Pt(111) (clean surface), reaction Mo(C6H6)2 → C12H11Mo* + H* (by C-H scission), surface cell area 1.07 nm² by rev-vdW-DF2//r²SCAN+rVV10 (remark: r2SCAN+rVV10 missed its lab check on barriers; crowded by its periodic images; its electronic state is in doubt) => ETS − E(separated reactants) -1.60 eV
free pair of neutral krypton and tungsten atoms, for the lowest-energy unrestricted determinant found by scalar-relativistic CCSD(T) (remark: unlike r2SCAN's) => difference between the numbers of majority- and minority-spin electrons at 2.2 Å 4, difference between the numbers of majority- and minority-spin electrons at 2.4 Å 4
gaseous HfH2F2, name: difluorodihydridohafnium by ωB97X-D3(BJ) => Hf–H distance (center to ligand) 1.849 angstrom, Hf–F distance (center to ligand) 1.894 angstrom, θ(F–Hf–F) 113 °, smallest F–Hf–H bond angle 108 °, largest F–Hf–H bond angle 109 °, θ(H–Hf–H) 109 °
Mo(110) with half a monolayer of O adsorbed at three-fold hollows in a (2×1) pattern, F atom (bonded to Hf, and to Mo of the surface; one of 2 alike) of intact adsorbed HfF4, coverage = 0.89/nm2 by r²SCAN+rVV10 => bond distance R(F–Hf) 2.00 angstrom, length of the F-Mo bond to the substrate 2.49 angstrom, perpendicular height above the outermost heavy atom of the adsorbate-free substrate 1.2 angstrom